When Ge on Al's site next to interstitial N in wurtzite AlN in P63mc (charge +1, spin 1/2, about Cs symmetry, nucleus: Al with 5 N at 1.91 to 2.22 Å, 3.22 Å from the atom with the most spin) is calculated with r²SCAN on HSE06 geometries (remark: the isotropic part lacks core polarization), the ²⁷Al isotropic hyperfine coupling constant is -6.02 MHz and the axial part b of the aluminum-27 hyperfine interaction (A∥ = A_iso + 2b) is 0.25 MHz. We ran r²SCAN on HSE06 geometries on Re on Al's site in α-Al2O3 in R-3c (charge +1, spin 3/2, about C3 symmetry, nucleus: Al with 6 O at 1.85 to 1.98 Å, 3.53 Å from the atom with the most spin, mean of 3 alike) (remark: the isotropic part lacks core polarization) and found that its ²⁷Al isotropic hyperfine coupling constant is 3.80 MHz and its axial part b of the aluminum-27 hyperfine interaction (A∥ = A_iso + 2b) is 0.64 MHz.